## InGa2AlO6 (Cm)
DFT-PBE results
minimum first-shell distance around Ga: 1.830 Å
d_max from Ga to its first coordination shell: 2.165 Å

## GaAlN2 (No. 6)
DFT-PBEsol results
minimum first-shell distance around Ga: 1.934 Å
d_max from Ga to its first coordination shell: 1.959 Å